Sn substituting for Mo in MoN (P3m1) (1 in 18) was studied in PBEsol, where its energy of substitution equals 3.48 eV.

The point defect Cu_Pd in rhombohedral BaPdAg2Ga4 (R-3m) (1 in 4) was studied in SG4 (remark: doubtful: it includes the strain energy of another functional's geometry), where its energy of substitution equals 1.15 eV.

La substituting for Ti in TiO2-II (Pbcn) (1 in 8) was studied in optB88-vdW (remark: doubtful: it includes the strain energy of another functional's geometry), where its energy of substitution equals 2.27 eV.

Within r2SCAN+SOC, the point defect Au_Ag (next to 6 Ag and 6 Al) in rhombohedral NiAg2Al5 (R3m) (1 in 8) (remark: doubtful: it includes the strain energy of another functional's geometry) is found to have an energy of substitution of -0.54 eV.